## Co2MoNbSi2 (Pmn2_1, #31)
DFT-PBEsol results
remark: doubtful: it includes the strain energy of another functional's geometry
formation energy per atom: -0.66 eV atom⁻¹

## InAuLa (P-62m, #189)
PW91 results
remark: doubtful: it includes the strain energy of another functional's geometry
formation energy per atom: -0.74 eV atom⁻¹